Calculations on substitutional P at a site 3.7 Å below the Cu(110) surface with RPBE on rescaled rev-vdW-DF2 geometries (remark: the same calculation in rev-vdW-DF2 missed its lab check on pure metals) yield a substitutional incorporation energy (P source: gaseous PH3 minus 3/2 H2, Cu sink: crystalline Cu) of 0.37 eV. Calculations on Zn in place of one Ru atom 1.3 Å below the Al-terminated RuAl(100) surface with r2SCAN+rVV10 on rescaled rev-vdW-DF2 geometries (remark: the same calculation in rev-vdW-DF2 missed its lab check on pure metals) yield a formation energy of substitutional Zn on the Ru site (referenced to the elemental solids) of 1.25 eV and a segregation energy relative to the equivalent site 4.3 Å below the surface (negative if this site is favored) of 0.96 eV. Calculations on Pt in place of one Ni atom 0.3 Å below the Ni/Si-terminated NiSi(111) surface (axes b < a < c) with RPBE on rescaled rev-vdW-DF2 geometries (remark: the same calculation in rev-vdW-DF2 missed its lab check on pure metals) yield a Pt-for-Ni substitutional energy E_subst (reference states: pure solid Pt, pure ferromagnetic solid Ni) of -0.77 eV and a segregation energy relative to the equivalent site 4.0 Å below the surface (negative if this site is favored) of -0.50 eV. With r2SCAN+rVV10 on rescaled rev-vdW-DF2 geometries, we obtain for F in place of one Al atom 4.3 Å below the Al/Rh-terminated RhAl(110) surface (remark: the same calculation in rev-vdW-DF2 missed its lab check on pure metals) a substitutional formation energy E_f (μ_F from gaseous HF minus 1/2 H2, μ_Al from bulk solid Al) of 5.29 eV. Calculations on Ag in place of one W atom 3.1 Å below the Si-terminated tetragonal WSi2(112) surface with BEEF-vdW on rescaled rev-vdW-DF2 geometries (remark: the same calculation in rev-vdW-DF2 missed its lab check on pure metals) yield a formation energy of substitutional Ag on the W site (referenced to the elemental solids) of 2.90 eV and a segregation energy relative to the equivalent site 5.1 Å below the surface (negative if this site is favored) of -0.53 eV. With r2SCAN+rVV10 on rescaled rev-vdW-DF2 geometries, we obtain for Al_Mo in Mo3Si(110) (Si-terminated, site depth 0.6 Å) (remark: the same calculation in rev-vdW-DF2 missed its lab check on pure metals) a formation energy of substitutional Al on the Mo site (referenced to the elemental solids) of 0.21 eV and a segregation energy relative to the equivalent site 4.1 Å below the surface (negative if this site is favored) of -0.52 eV. With r2SCAN+rVV10 on rescaled rev-vdW-DF2 geometries, we obtain for a single Mo-for-Ti substitution 1.8 Å under the terminating Si plane of C54 TiSi2(111) (cell edges a₀ < b₀ < c₀) (remark: the same calculation in rev-vdW-DF2 missed its lab check on pure metals; the clean surface is partly reconstructed) a formation energy of substitutional Mo on the Ti site (referenced to the elemental solids) of 0.80 eV and a segregation energy relative to the equivalent site 4.7 Å below the surface (negative if this site is favored) of 0.43 eV. Calculations on substitutional Cu at the Mo site 4.6 Å below the Si-terminated (10-11) surface of hexagonal MoSi2 with BEEF-vdW on rescaled rev-vdW-DF2 geometries (remark: the same calculation in rev-vdW-DF2 missed its lab check on pure metals) yield a formation energy of substitutional Cu on the Mo site (referenced to the elemental solids) of 2.84 eV. With BEEF-vdW on rescaled rev-vdW-DF2 geometries, we obtain for the Ni_Ru defect 0.2 Å beneath the CsCl-type RuSi(110) surface with mixed Ru/Si termination (remark: the same calculation in rev-vdW-DF2 missed its lab check on pure metals) a substitution energy E_sub (Ni from FM bulk Ni, Ru to bulk Ru) of 0.37 eV and a segregation energy relative to the equivalent site 4.2 Å below the surface (negative if this site is favored) of -0.71 eV. With BEEF-vdW on rescaled rev-vdW-DF2 geometries, we obtain for N_Ni in NiSi2(111) (Si-terminated, site depth 3.8 Å) (N shifts off the site during geometry optimization) (remark: the same calculation in rev-vdW-DF2 missed its lab check on pure metals; a whole plane shifted sideways, so it may depend on the slab's size) a substitution energy of N for Ni (N referenced to gas-phase NH3 minus 3/2 H2, Ni to ferromagnetic bulk Ni) of 3.09 eV. Calculations on substitutional Ni at a lattice site 2.3 Å below the stepped Ru(10-15) surface with r2SCAN+rVV10 on rescaled rev-vdW-DF2 geometries (remark: the same calculation in rev-vdW-DF2 missed its lab check on pure metals) yield a substitution energy E_sub (Ni from FM bulk Ni, Ru to bulk Ru) of 0.35 eV and a segregation energy relative to the equivalent site 3.9 Å below the surface (negative if this site is favored) of -0.08 eV. With RPBE on rescaled rev-vdW-DF2 geometries, we obtain for Ga_Al in Al3Sc(111) (Al/Sc-terminated, site depth 2.5 Å) (remark: the same calculation in rev-vdW-DF2 missed its lab check on pure metals) a substitutional incorporation energy (Ga source: gaseous GaH3 minus 3/2 H2, Al sink: crystalline Al) of -1.26 eV and a segregation energy relative to the equivalent site 4.9 Å below the surface (negative if this site is favored) of -0.02 eV.